* LaTaO4 (Cmc21), +3% biaxial strain in the (001) plane: DFT-PBE longest distance from O to its first shell of neighbours 2.077 Å, strain normal to the (001) plane -2.220 %